Simulation summary

When Li6SiWS8 (P-42m) is calculated with DFT (r2SCAN), the E_f is -1.11 eV per atom.
When ZrHfGe₂O₈ (P2) (applied [010]–[001] shear of +3.38%) is calculated with mBJ, the theoretical bandgap energy is 4.75 eV.
We ran RPBE on ZrNbSi2 (Pmmm) and found that its mean atomic volume is 17.3 Å3/atom.
When Al₂GaIn₃N₆ (P3m1) (-3% uniaxial deformation along [0001]) is calculated with HSE06@PBE, the theoretical bandgap energy is 1.38 eV.
When spinel Sn₃N₄ (Fd3̄m) (under 9 GPa) is calculated with DFT-PBE (remark: doubtful), the directional harmonic mean hole mass ⟨1/m_h*⟩⁻¹ is 0.824 m₀.
When Cs6CuAgO2 (P-6m2) is calculated with hybrid DFT (HSE06) (remark: doubtful: the differences between the cells may be largely numerical noise or rounding), the theoretical E_g^dir is 2.308 eV.
When CuNiRu₂ (Cm) is calculated with DFT (LDA), the density is 11.25 g/cc, the mean nearest-neighbor separation is 2.489 Å, the lattice parameter along the a axis is 9.154 Å, the cell length b is 2.641 Å, the unit cell dimension c is 4.392 Å and the conventional unit-cell parameter β is 115.6 degrees.
We ran DFT (r2SCAN) on MoNb₂N₃ (P6̄m2) (constrained to the W₂MoN₃ lattice) and found that its theoretical bandgap energy is 0.00 eV.